Computed values

1. Si3C2Sn [P3m1]: LDA density of electronic states g(E) within roughly 0.4 eV on either side of the Fermi level 0.130 states/eV per atom
2. AgCrF5 [Immm], spins ferromagnetic: OFR2 (remark: doubtful: the average over energy may be far from the value at the Fermi level itself, and can even change the other way) density of electronic states g(E) within roughly 0.4 eV on either side of the Fermi level 0.544 states/eV per atom
3. Ni3Ti-type TiPt3: TPSS density of electronic states g(E) within roughly 0.4 eV on either side of the Fermi level 0.561 states/eV per atom
4. VSn2PtS8 [P2/m], -3.6% uniaxial strain along [100], other dimensions held: r2SCAN+rVV10 density of electronic states g(E) within roughly 0.4 eV on either side of the Fermi level 0.268 states/eV per atom, DOS spin polarization near EF 55.57 %, largest single-site spin moment (m_max) 1.252 μ_B, E_strain 12.85 meV/atom, uniaxial normal stress (compression negative) -5.553 GPa
5. Nb3CrC2N2 [P3m1], spins alternating (0001) planes: v2-sregTM density of electronic states g(E) within roughly 0.4 eV on either side of the Fermi level 0.422 states/eV per atom, largest single-site spin moment (m_max) 1.813 μ_B
6. W3ZrS7Te [P3m1]: HSE06+D3(BJ) (remark: doubtful: the average over energy may be far from the value at the Fermi level itself, and can even change the other way) density of electronic states g(E) within roughly 0.4 eV on either side of the Fermi level 0.105 states/eV per atom
7. PI5 (phosphorus(V) iodide) [P4/nmm]: r2SCAN+rVV10 (remark: doubtful) density of electronic states g(E) within roughly 0.4 eV on either side of the Fermi level 0.661 states/eV per atom
8. YSbS [P4/nmm]: PBEsol density of electronic states g(E) within roughly 0.4 eV on either side of the Fermi level 0.099 states/eV per atom, Hill shear modulus 46.47 GPa, Young's modulus (Voigt–Reuss–Hill average) 116.9 GPa, max. Γ phonon freq. (computed cell) 282.0 1/cm, Poisson's ratio (Hill) 0.258, longitudinal wave velocity of the polycrystalline aggregate 4.943 km s⁻¹
9. Ta6CrOsRu4 [Immm], lattice fixed to that of V6CrOsRu4: r2SCAN density of electronic states g(E) within roughly 0.4 eV on either side of the Fermi level 0.650 states/eV per atom
10. TiNbW2Al12 [Pmmm], under uniaxial strain of +1.5% in the [100] direction, other dimensions fixed: HSE06 density of electronic states g(E) within roughly 0.4 eV on either side of the Fermi level 0.249 states/eV per atom
11. MnFe11Pt4Pd2Ni2 [I4mm]: r2SCAN density of electronic states g(E) within roughly 0.4 eV on either side of the Fermi level 0.632 states/eV per atom, DOS spin polarization near EF -56.70 %, largest single-site spin moment (m_max) 3.689 μ_B
12. Sc6Bi2SbTe3 [C2/m], -3% equibiaxial strain in (001): LDA density of electronic states g(E) within roughly 0.4 eV on either side of the Fermi level 0.552 states/eV per atom
13. HfTiZr2Ta4Ge4 [P4mm], +2% axial strain in the [100] direction: HSEsol density of electronic states g(E) within roughly 0.4 eV on either side of the Fermi level 0.362 states/eV per atom
14. Sr3MnFeO7 [Cmmm]: r2SCAN+rVV10 density of electronic states g(E) within roughly 0.4 eV on either side of the Fermi level 0.107 states/eV per atom, DOS spin polarization near EF 78.21 %, largest single-site spin moment (m_max) 3.247 μ_B
15. Ni3Ag6InSb [Cm], -1% axial strain in the [010] direction: r2SCAN density of electronic states g(E) within roughly 0.4 eV on either side of the Fermi level 0.482 states/eV per atom
16. HfZr7C4O [R3m]: r2SCAN density of electronic states g(E) within roughly 0.4 eV on either side of the Fermi level 0.403 states/eV per atom, Hill shear modulus 85.39 GPa, Young's modulus (Voigt–Reuss–Hill average) 216.9 GPa, single-crystal elastic constant C11 323.1 GPa, single-crystal elastic constant C12 88.57 GPa, single-crystal elastic constant C13 81.92 GPa
17. HfZr2Ag3 [I4/mmm]: r2SCAN density of electronic states g(E) within roughly 0.4 eV on either side of the Fermi level 0.958 states/eV per atom
18. Nb2VN3 [Cm], -1.2% axial strain in the [100] direction: r2SCAN density of electronic states g(E) within roughly 0.4 eV on either side of the Fermi level 0.262 states/eV per atom, E_strain 2.628 meV/atom, uniaxial normal stress (compression negative) -6.797 GPa
19. Pt5Se8Te2 [P3m1]: LDA density of electronic states g(E) within roughly 0.4 eV on either side of the Fermi level 0.322 states/eV per atom
20. Ta2WVS8 [Imm2], at 0.5 gigapascals: TM density of electronic states g(E) within roughly 0.4 eV on either side of the Fermi level 0.538 states/eV per atom
21. TiMo3Se2Te6 [P3m1], -1.5% biaxial strain in (0001), no Poisson relaxation: r2SCAN density of electronic states g(E) within roughly 0.4 eV on either side of the Fermi level 0.294 states/eV per atom
22. Ta2PdPtGe2 [Pmc21]: SG4 density of electronic states g(E) within roughly 0.4 eV on either side of the Fermi level 0.541 states/eV per atom
23. ZrIrSi [Pnma]: TM density of electronic states g(E) within roughly 0.4 eV on either side of the Fermi level 0.529 states/eV per atom
24. Ag3Cu3Pt [Cmcm], +1% biaxial strain in the (100) plane, other dimensions held: r2SCAN density of electronic states g(E) within roughly 0.4 eV on either side of the Fermi level 0.290 states/eV per atom, E_strain 2.505 meV/atom, avg. in-plane stress (+ = tension) 2.912 GPa